{"formula": "lanthanum platinum telluride La3PtTe2", "sg": "I4/mmm", "case": "(100) facet, film thickness 6.7 Å", "xc": "DFT-HSE06", "calculated electronic band gap [eV]": 0.00}
{"formula": "SnGeHf2Br12", "sg": "C2/m", "xc": "DFT-HSE06", "calculated electronic band gap [eV]": 3.07}
{"formula": "cubic CaZrF6(110) surface", "sg": "Fm-3m", "case": "film thickness 12.0 Å", "xc": "DFT-HSE06", "calculated electronic band gap [eV]": 7.97}
{"formula": "cobalt aluminum silicide Co2AlSi", "case": "thin film exposing the (110) face, ≈8-Å-thick layer with the outermost Al substituted by Ga, indices in the ordered crystal's lattice basis", "xc": "DFT-HSE06", "calculated electronic band gap [eV]": 0.00}
{"formula": "intermetallic SrCaPtAl(11-20) surface", "sg": "R3m", "case": "film thickness 10.8 Å", "xc": "TM", "calculated electronic band gap [eV]": 0.00}
{"formula": "copper indium telluride CuInTe2", "sg": "Pmn21", "case": "(100) facet, film thickness 6.6 Å", "xc": "DFT-HSE06", "calculated electronic band gap [eV]": 1.18, "measured": "bulk CuInTe2 (chalcopyrite, I-42d): band gap = 0.95 eV (298 K)"}
{"formula": "Sr4Si3GeF4", "sg": "Pm", "xc": "DFT (LDA)", "calculated electronic band gap [eV]": 0.41}
{"formula": "bismuth sulfide Bi2S3", "sg": "P31c", "xc": "DD-RSH-CAM", "calculated electronic band gap [eV]": 1.02, "measured": "Bi2S3 (orthorhombic, Pnma): band gap = 1.3 eV"}
{"formula": "intermetallic MgCu2Zn4(101) surface", "sg": "I4/mmm", "case": "film thickness 7.7 Å", "xc": "HSE12s", "calculated electronic band gap [eV]": 0.00}
{"formula": "Sn2OFBr", "sg": "Cmme", "xc": "DFT-HSE06", "calculated electronic band gap [eV]": 2.45}
{"formula": "intermetallic Pt4Ag", "sg": "C2/m", "xc": "DFT-HSE06", "calculated electronic band gap [eV]": 0.00}
{"formula": "rubidium potassium sulfide RbKS", "sg": "Pnma", "case": "(110) facet, film thickness 10.6 Å", "xc": "N12-SX", "calculated electronic band gap [eV]": 2.36}
{"formula": "strontium manganese fluoride SrMn2F6", "sg": "C2/m", "case": "(010) facet, film thickness 6.1 Å", "xc": "PBEsol+DMFT", "remark": "not the ground state", "calculated electronic band gap [eV]": 6.37}
{"formula": "indium gallium aluminum nitride InGa3Al2N6", "sg": "P31m", "xc": "GW (G0W0 from r²SCAN)", "calculated electronic band gap [eV]": 3.46}
{"formula": "Ba4PI5", "sg": "C2/m", "case": "(010) surface, 9.7 Å film", "xc": "DFT-HSE06", "calculated electronic band gap [eV]": 2.43}
{"formula": "RbNaSe", "sg": "P4/nmm", "xc": "HSEsol", "calculated electronic band gap [eV]": 2.77}
{"formula": "titanium telluride TiTe", "sg": "Pnma", "case": "(010) facet, film thickness 11.0 Å", "xc": "DFT-r2SCAN", "calculated electronic band gap [eV]": 0.00}
{"formula": "chromium nitride Cr8N", "sg": "P42/mnm", "case": "(100) facet, film thickness 4.1 Å", "xc": "DFT-HSE06", "calculated electronic band gap [eV]": 0.00}
{"formula": "TaWO4", "sg": "Cm", "case": "sheet, 2 layers", "xc": "optB88-vdW", "calculated electronic band gap [eV]": 0.00}
{"formula": "intermetallic Y4CoAg(001) surface", "sg": "C2/c", "case": "film thickness 11.6 Å", "xc": "HISS", "calculated electronic band gap [eV]": 0.00}
{"formula": "potassium manganese chloride KMnCl3", "sg": "P4/mbm", "xc": "GW (G0W0 from HSE06)", "remark": "not the ground state", "calculated electronic band gap [eV]": 5.16}
{"formula": "intermetallic Fe3GaAl2(110) surface", "sg": "P4/mmm", "case": "film thickness 8.1 Å", "xc": "DFT-r2SCAN", "calculated electronic band gap [eV]": 0.00}
{"formula": "intermetallic Ca2Cu3", "case": "thin film exposing the (10-10) face, around 11 angstroms thick, outermost calcium swapped out for lithium", "xc": "DFT-PBEsol", "calculated electronic band gap [eV]": 0.00}
{"formula": "SnPtS2Se2", "sg": "Cm", "xc": "HISS", "calculated electronic band gap [eV]": 1.61}
{"formula": "Hg2Zn2S3Se", "sg": "Cm", "xc": "TPSSh", "calculated electronic band gap [eV]": 1.15}
{"formula": "Sn2HgBi2", "sg": "P-1", "case": "(001) surface, 17.2 Å film", "xc": "DFT (LDA)", "calculated electronic band gap [eV]": 0.00}
{"formula": "intermetallic Pd3AuCu", "sg": "C2/c", "xc": "DFT-r2SCAN", "calculated electronic band gap [eV]": 0.00}
{"formula": "U2SbN2(11-20) surface", "sg": "P-3m1", "case": "film thickness 7.6 Å", "xc": "DFT-HSE06", "calculated electronic band gap [eV]": 0.00}
{"formula": "ordered InP0.5As0.5", "sg": "Pmc21", "xc": "B3LYP", "calculated electronic band gap [eV]": 1.18}
{"formula": "Hf5CoZn4", "sg": "P4/mmm", "case": "(110) surface, 4.6 Å film", "xc": "DFT-HSE06", "calculated electronic band gap [eV]": 0.00}
{"formula": "intermetallic Y2ScIn2", "sg": "P4/mbm", "xc": "DFT-HSE06", "calculated electronic band gap [eV]": 0.00}
{"formula": "lithium strontium phosphide LiSrP", "sg": "Pnma", "xc": "evGW@r²SCAN", "calculated electronic band gap [eV]": 2.32}